DFT results

1. gas-phase reaction PtMe2(PMe3)2 → PtMe(PMe3)2 + Me: PBE0-D3(BJ) R(Pt-C_LG) in the reactant, LG = leaving group 2.095 Å, summed Wiberg-Mayer bond order to the departing ligand 0.57, compliance-based force constant of the bond that breaks 215 N/m, total Bader charge of the departing ligand in the reactant complex -0.30 e, electronic dissociation energy with fragments kept at their geometries in the reactant 341 kJ mol⁻¹